Q: What does PBEsol give for NaGdRuH₆ (F4̄3m)?
A: The ρ is 5.600 g/cc, the average distance from each atom to its closest neighbor is 1.873 Å, the a is 6.985 Å and the mean distance between the gadolinium site and the 12 closest atoms is 2.470 Å.